Computed values

Formula & Space group & System & Theory & Remark & Energy of formation [eV] \\
\hline
Sn3Ba2S8 & C2/m, monoclinic & neutral tin vacancy defect (site 2 of 2), 26-atom host supercell, chemical potentials taken from the elemental phases & rev-vdW-DF2 & doubtful: it includes the strain energy of another functional's geometry & 1.9 \\
Ni7Pt2FeMn2 & Cmmm, orthorhombic & neutral nickel vacancy defect (next to 2 Fe, 2 Mn and 8 Ni), 24-atom host supercell, chemical potentials taken from the elemental phases & PET-OMat-S (machine-learned potential) & - & 1.8 \\